Crystal; Space group; System; Method; Remark; Result
aqueous Ge-Si oxidation by CH3CO3H (SiGe cluster model: GeH(SiH3)F-SiH3); -; with 3 extra water molecules treated explicitly, 1 mol L⁻¹ etchant, oxidation via a multistep mechanism; ωB97M-V/SMD//B3LYP-D4; "this method missed its lab check; the change with temperature is unreliable; ωB97M-V's barriers for Ge and SiGe are far above those from measured etch rates"; "Gibbs free energy barrier at 80 °C (largest rise from the reactants or any preceding minimum) 99.6 kJ mol⁻¹; per-bond log10 TST rate (rate in s⁻¹) for 1 M etchant at T = 80 °C -1.9"
Si0.5Ge0.5(100)-(2×1) slab with every dimer atom bonded to a single Cl; -; "etch step (*Ge)(*Si)SiCl2 → the surface without it + SiCl2(g) (SiCl2 leaving; once the site has reacted with 1 HCl), 1.22 nm² surface cell"; HSE06-D3(BJ)//r²SCAN+rVV10 with a ωB97M-V cluster correction; "r2SCAN+rVV10 missed its lab check on desorption; includes the strain of a crowded layer; one random arrangement of the alloy; the product is barely a minimum"; energy change on desorption of the gaseous product 0.71 eV
elementary step CH2CHCHC* → CHCHCHC* + H* on the NbSi2(10-12) surface; -; -; non-spin-polarized r²SCAN+rVV10//rev-vdW-DF2; "the same calculation in rev-vdW-DF2 missed its lab check; these minima needn't be the lowest"; "forward barrier height from the neighboring reactant-side minimum to the saddle point 0.699 eV; Ea,rev from the local minimum directly following the TS 0.969 eV"
amorphous TiO2 surface with an OH density of 4.1 nm⁻²; -; "reaction O-H* + Ti(NMe2)4 → O-Ti(NMe2)3* + HNMe2 (Ti(NMe2)4 = tetrakis(dimethylamido)titanium) at a full inhibitor layer of bis(dimethylamino)dimethylsilane (bound by SiMe2(NMe2)2 + H* → SiC4H12N* + C2H7N; 2.0 per nm²), less one molecule per cell,, 1.46 nm² supercell"; r²SCAN+rVV10; "an unconfirmed saddle; one patch of a glass that a learned potential made"; "Bader charge of the reacting H atom at the transition state 0.60 e; Bader charge of the reacting Ti atom at the transition state 2.09 e; Bader charge of the reacting N atom at the transition state -1.21 e"
(110)-oriented rutile SnO2 with a bare surface; -; reaction Sn(CF3COO)2* + CF3COOH(g) → Sn(CF3COO)3* + H* (on O) at a top Sn atom (originally bonded to 5 O), 1.29 nm² surface cell; HSE06-D3(BJ)//r²SCAN+rVV10; "not checked against measurements; a state may be metastable; sensitive to the slab's thickness"; reaction energy of the ligand's uptake -1.19 eV
HfN; Fm-3m; randomly distributed substitutional Cl on N sites, N-site fraction 6%, overall site fraction 2.9/100, no phonons, direction-averaged; r²SCAN + Kubo-Greenwood on PBEsol geometries; not checked against measurements; "ρ0 16.6 μΩ-cm; ρ_res/c (c = defect concentration) 5.8 μΩ cm per % of sites"
a free-standing (001) film of 4 cation layers cut from polar orthorhombic (Pca21) Hf0.5Zr0.5O2; -; polar axis c, Hf and Zr in alternate planes, with 1 × (OH⁻ added on the positive face and H⁺ added on the negative face) per 26 Å² cell; r²SCAN on r²SCAN+rVV10 geometries; "not checked against measurements; rough, as the bare film leaves this phase"; E_ads per charge pair put on the faces of the bare film by taking up H2O (negative if favourable) -0.802 eV
tetragonal (P42/nmc) phase of Hf0.5Zr0.5O2 doped with Gd on 6.25% of cation sites, with 1.56% of the O sites vacant for charge compensation; -; epitaxially strained to the (111) plane of the polar phase at +2% biaxial strain, in its own lowest-energy orientation, single Hf15Zr15Gd2O63 SQS; DFT-r2SCAN; "the same calculation in r2SCAN+rVV10 missed its lab check; the tetragonal cell is distorted, and is tetragonal only on average"; "mean static dielectric constant at fixed strain 33.9; clamped static out-of-plane κ for a fourfold axis about 55° to the film normal 33.7; smallest eigenvalue of the static εr tensor at zero strain change 19.7; ε2^S (static, ε1^S ≤ ε2^S ≤ ε3^S, principal values) 35.7; largest eigenvalue of the static dielectric tensor at fixed strain 46.3"
Sr-site-substituted SrTiO3 in the perovskite structure (4 Ca per 8 f.u.); -; +2% equibiaxial strain in the (110) film plane, single quasirandom cell in space group P1, a ≤ b in the pseudocubic frame; DFT-PBEsol; "the same calculation in PBEsol on the r2SCAN+rVV10 structure missed its lab check; for one orientation of the dopants"; "electronic dielectric constant along a 5.93; high-frequency dielectric constant along b 5.43; clamped-ion dielectric constant in the c direction 5.74"
Rh2Si; Pnma; native Rh interstitial; DFT-r2SCAN; not checked against measurements; "pressure derivative of the migration enthalpy, ∂Hm/∂p, for hops along b -0.4 Å^3; ν0 (Vineyard), b-axis hop 4.4 THz; unstable-mode frequency (magnitude) at the saddle point for diffusion along the b axis 1.4 THz"
gas-phase reaction Al(CH3CH(CH3)O)Cl2 → Al(CH3CHO)Cl2 + CH3; -; -; r²SCAN+rVV10//PBE0-D3(BJ); not checked against measurements; molar enthalpy of reaction at 298 K 327.1 kJ mol⁻¹
SiO2(101) surface (α-cristobalite) bearing 4.9 OH/nm² as single silanols; -; "reaction O-SiMe3* + H2O2 → O-SiMe2(OMe)* + H2O (oxidant's insertion; following O-H* + SiMe3(NMe2) → O-SiMe3* + HNMe2; the grafted Si is bonded to one O of the surface), 1.63 nm² surface cell"; RPBE//r²SCAN+rVV10; not checked against measurements; "E_ads of the unreacted molecule (negative = bound) -0.30 eV; reaction energy from separated reactants to separated products -3.14 eV; E_rxn at the most stable site found (separated products vs. separated reactants) -3.37 eV; E_rxn with the gaseous product still adsorbed, relative to the separated reactants -3.50 eV; ΔE_des of the gaseous product 0.35 eV"
nitrided SiO2 on Si(001); -; "N atom (bonded to 3 Si at 1.73 to 1.76 Å; 3.7 Å from the defect's centre; 0.3 Å into the amorphous SiO2 from the interface) at a regular Si-Si bond with added 2 F (charge 0; 1.3 Å into the Si from the interface) in a stack"; HSE06 ΔSCF; "atoms' shifts narrowly missed their lab check; one small model of the interface"; N 1s core-level binding energy referenced to the Si VBM, calibrated against one measured line 397.30 eV
GaN:Ca,Hf (25 and 25 cat%, respectively), layered hexagonal structure with the layers fixed flat; -; fully relaxed Ga24Ca12Hf12N48 supercell, one special quasi-random structure; HSE06 on r²SCAN+rVV10 geometries; not checked against measurements; "VBO vs. wurtzite phase, anion-site alignment 0.22 eV; shift of the conduction band minimum from its wurtzite-phase value, referenced to the anions 0.04 eV"
one Ta atom on free-standing monolayer h-BN with a four-atom hole (one N and its three neighbours); -; where it lands, in a periodic sheet of 68 atoms; HSE06+rVV10 on r²SCAN+rVV10 geometries; -; "highest occupied eigenvalue aligned to the electrostatic vacuum potential on the atom's side -6.41 eV; lowest unoccupied level relative to vacuum on the atom side -4.41 eV"
the gas-phase dissociative ionization e⁻ + SnO(OH) → SnO⁺ + OH + 2 e⁻; -; -; r²SCAN-D4//ωB97X-D3(BJ); not checked against measurements; thermochemical threshold at 0 K 11.59 eV
gas-phase dissociative ionization e⁻ + nPrCOOH → CH3CH2CHC(O)OH⁺ (rearranged) + H + 2 e⁻; -; parent molecule: butyric acid; ωB97M-V//ωB97X-D3(BJ); -; thermochemical threshold at 0 K 10.57 eV
the gas-phase ion-pair formation e⁻ + SiCl3(OMe) → SiCl3⁻ + OCH3⁺ (rearranged) + e⁻; -; -; PBE0-D3(BJ)//ωB97X-D3(BJ); not checked against measurements; thermochemical threshold at 0 K 9.28 eV
hydroxylated m-ZrO2(-111) slab carrying 4.5 bridging OH per nm²; -; "reaction C6H6N* + H* → aniline at a full inhibitor layer of aniline (bound by aniline + OH* → C6H6N* + H2O; 2.3 per nm²), 1.33 nm² supercell"; r²SCAN+rVV10; -; "Bader charge of the reacting Zr atom at the transition state 2.65 e; Bader charge of the reacting O atom at the transition state -1.30 e; Bader charge of the reacting H atom at the transition state 0.58 e; Bader charge of the reacting N atom at the transition state -1.27 e"
(0001) face of bare ruthenium; -; ordered monolayer of the amine C4H11N (R-NH2 → RNH2*, R = butyl), 3.97 molecules/nm², 1 per cell; r²SCAN+rVV10 on rev-vdW-DF2 geometries; not checked against measurements; "reaction energy per molecule relative to the uncoated surface and gas-phase molecules (negative = favorable) -1.48 eV; work function of the bare surface 5.17 eV"
free pair of neutral chromium and rubidium atoms; -; lowest-energy state found, with respect to the isolated atoms; scalar-relativistic r²SCAN; not checked against measurements; "interaction energy ΔE_int at 0.6 Å 852.4 eV; interaction energy ΔE_int at 0.7 Å 511.8 eV; interaction energy ΔE_int at 0.8 Å 312.2 eV; interaction energy ΔE_int at 0.9 Å 192.6 eV; interaction energy ΔE_int at 1 Å 123.4 eV; interaction energy ΔE_int at 1.1 Å 80.18 eV"
the reaction Ni(CH2CHCH2)* → Ni(CH2CHCH)* + H* on Al/Ni-terminated NiAl(110) precovered with 6.4 Al(CH3) per nm²; -; 0.94 nm² cell; rev-vdW-DF2; the layer rearranges into a higher form than its reference, and a lower one may exist; "d(C–H) at the transition state for the bond being cleaved 1.59 Å; abs(ν_imag) at the TS, rigid slab 1023 cm⁻¹; q_Bader(ads) at the TS -1.16 e; ZPVE correction to the forward barrier height -0.19 eV"
tetragonal (P42/nmc) ZrO2 with uncompensated vacancies on 1.56% of the O sites; -; clamped to the polar phase's (111) plane at -2% biaxial strain, in its own lowest orientation, Zr32O63 cell; DFT-PBEsol; not checked against measurements; "minimum pseudocubic lattice parameter 5.049 Å; median of the three pseudocubic lattice parameters 5.050 Å; longest cell edge in the pseudocubic setting 5.184 Å"
MoF6 adsorbed on the Mo/N-terminated (001) surface of β-Mo2N; -; -; RPBE//rev-vdW-DF2; the same calculation in rev-vdW-DF2 missed its lab check on binding energies; "harmonic ΔG_ads at 200 °C, 10 Pa -1.31 eV; harmonic ΔG_ads at 300 °C, 10 Pa -1.06 eV; harmonic ΔG_ads at 400 °C, 10 Pa -0.80 eV"